Computed values

rhombohedral Al$_2$Se$_3$ (aluminium selenide) in R3, rhombohedral / GLLB-SC (remark: doubtful) / m$_h$* (harmonic average over directions) 1.367 m0
Mg2Cd2Se3Te in Cm / DFT (PBE) (remark: doubtful) / m$_h$* (harmonic average over directions) 0.351 m0
monoclinic CuSbS$_2$ (copper antimony disulphide) in C2/c, monoclinic / DFT (PBE) (remark: doubtful) / m$_h$* (harmonic average over directions) 0.935 m0
monoclinic AgZn$_2$GaO$_4$ in P2/m, monoclinic / DFT (PBEsol) / m$_h$* (harmonic average over directions) 0.595 m0